Computed values

Calculations on C on O's site next to La on Zr's site in HfZrO4 in Pc (polar orthorhombic phase, Hf and Zr in alternate (001) planes, charge +1, at a 4-fold site of O, C1 symmetry) with HSE06 at r2SCAN's lattice (remark: the structure may be metastable in r2SCAN) yield an average C–O bond length over 2 bonds to the defect C of 1.484 angstrom.